Simulation summary

A (311)-oriented surface of Co2Pt6B in Fm-3m was studied in r2SCAN, where its work function Φ equals 5.16 eV. B8 BeSe was studied in HSE06, where its enthalpy of formation equals -0.39 eV atom⁻¹. Within r2SCAN+rVV10, Cs4Te3Se in P2/m is found to have a G-modulus of 10 GPa and an elastic modulus of 24 GPa. NiPt3Si4 in P21/m was studied in r2SCAN, where its net spin moment equals 0.00 Bohr magnetons per atom. SrMg2N2 in P-3m1 was studied in HSE06, where its V/N equals 14.2 Å³/atom. A (105)-oriented surface of KCu2Si2 in I4/mmm was studied in r2SCAN, where its work function Φ equals 2.66 eV. Within r2SCAN, Mn2BeSi3 in I41md is found to have a V/N of 10.5 Å³/atom. Within r2SCAN+rVV10, Sr3Cl2F4 in Amm2 is found to have an enthalpy of formation of -3.78 eV atom⁻¹.